Simulation summary

| Crystal | System | Theory | Remark | Result |
|---|---|---|---|---|
| (110) face of bare molybdenum | ordered monolayer of the amine C10H6F17N (R-NH2 → RNH2*, R = 1H,1H,2H,2H-perfluorodecyl), 2.38 molecules per square nanometre, with 1 in the computational cell | optB88-vdW on rev-vdW-DF2 geometries | not checked against measurements | energy of reaction per attached molecule starting from the unfunctionalised substrate and the gas (negative if downhill) -2.34 eV |
| (111) face of bare copper | ordered monolayer of the amine C10H6F17N (R-NH2 → RNH2*, R = 1H,1H,2H,2H-perfluorodecyl), 2.6 molecules per square nanometre, with 1 in the computational cell | optB88-vdW on rev-vdW-DF2 geometries | not checked against measurements | energy of reaction per attached molecule starting from the unfunctionalised substrate and the gas (negative if downhill) -1.78 eV |
| clean TiN(100) surface | ordered monolayer of the phosphonic acid C8H19O3P (R-PO(OH)2 → RPO3* + H2, R = octyl), 3.2 molecules per square nanometre, with 2 in the computational cell | rev-vdW-DF2 | not checked against measurements | energy of reaction per attached molecule starting from the unfunctionalised substrate and the gas (negative if downhill) -3.58 eV; ΔE_rxn per unit area (vs uncoated surface + gas, negative if exothermic) -11.5 eV/nm²; bare-substrate work function 3.19 eV |
| bare anatase TiO2(101) | ordered monolayer of the carboxylic acid C19H38O2 (R-COOH → RCOO* + H*, R = octadecyl, H* on a surface anion), 2.58 molecules per nm², 1 per cell | r2SCAN+rVV10 on rev-vdW-DF2 geometries | not checked against measurements | energy of reaction per attached molecule starting from the unfunctionalised substrate and the gas (negative if downhill) -2.87 eV |
| bare monoclinic HfO2(-111) | ordered monolayer of the thiol C11H24S (R-SH → RS* + H*, R = undecyl, H* on a surface anion), 2.29 molecules per nm², 1 per cell | BEEF-vdW on rev-vdW-DF2 geometries | not checked against measurements | energy of reaction per attached molecule starting from the unfunctionalised substrate and the gas (negative if downhill) -1.77 eV |
| (0001) face of bare ruthenium | ordered monolayer of the amine C12H27N (R-NH2 → RNH2*, R = dodecyl), 5.29 molecules per square nanometre, with 1 in the computational cell | BEEF-vdW on rev-vdW-DF2 geometries | not checked against measurements | energy of reaction per attached molecule starting from the unfunctionalised substrate and the gas (negative if downhill) -1.48 eV; bare-substrate work function 5.23 eV |
| (110) face of bare tungsten | ordered monolayer of the sulfonic acid C8H18O3S (R-SO3H → RSO3* + ½ H2, R = octyl), 4.04 molecules per square nanometre, with 2 in the computational cell | rev-vdW-DF2 | not checked against measurements | energy of reaction per attached molecule starting from the unfunctionalised substrate and the gas (negative if downhill) -3.02 eV; ΔE_rxn per unit area (vs uncoated surface + gas, negative if exothermic) -12.2 eV/nm²; bare-substrate work function 5.07 eV |
| (111) face of bare gold | ordered monolayer of the thiol C12H26S (R-SH → RS* + ½ H2, R = dodecyl), 5.49 molecules per square nanometre, with 2 in the computational cell | r2SCAN+rVV10 on rev-vdW-DF2 geometries | not checked against measurements; without the metal adatoms that real thiolates bind; without the herringbone reconstruction | energy of reaction per attached molecule starting from the unfunctionalised substrate and the gas (negative if downhill) -1.43 eV |
| bare wurtzite ZnO(10-10) | ordered monolayer of the phosphonic acid C7H9O3P (R-PO(OH)2 → RPO3H* + H*, R = benzyl, H* on a surface anion), 2.98 molecules per square nanometre, with 1 in the computational cell | optB88-vdW on rev-vdW-DF2 geometries | not checked against measurements | energy of reaction per attached molecule starting from the unfunctionalised substrate and the gas (negative if downhill) -3.95 eV |
| bare (0001) surface of α-Al2O3 | ordered monolayer of C6H6O (R-OH → RO* + H*, R = phenyl, H* on a surface anion), 3.41 molecules per square nanometre, with 2 in the computational cell | optB88-vdW on rev-vdW-DF2 geometries | not checked against measurements | energy of reaction per attached molecule starting from the unfunctionalised substrate and the gas (negative if downhill) -2.40 eV |
| Si(111), with one H on each top Si atom | ordered monolayer of the alkyne C12H5F17 (Si-H* + R-C≡CH → Si-CH=CHR*, R = 1H,1H,2H,2H-perfluorodecyl), 2.23 molecules per nm², 2 per cell | r2SCAN+rVV10 on rev-vdW-DF2 geometries | not checked against measurements | energy of reaction per attached molecule starting from the unfunctionalised substrate and the gas (negative if downhill) -2.82 eV |
| α-cristobalite SiO2(101) with 4.9 single silanols per nm² | ordered monolayer of the silanetriol C11H26O3Si (O-H* + R-Si(OH)3 → O-Si(OH)2R* + H2O, R = undecyl), 2.45 molecules per nm², 1 per cell | r2SCAN+rVV10 on rev-vdW-DF2 geometries | not checked against measurements; the silanes aren't cross-linked | energy of reaction per attached molecule starting from the unfunctionalised substrate and the gas (negative if downhill) -1.51 eV |